Within DFT-PBEsol, the (100) surface of SrAg3Ga (I4mm) (9.4 Å film) (remark: doubtful) is found to have a density of states within about 0.2 eV of the Fermi level of 0.441 states/eV per atom.

a Co3 Ta1 Ti2(001) slab (#74) (11.8 Å film) was studied in DFT-r2SCAN, where its work function equals 4.42 eV.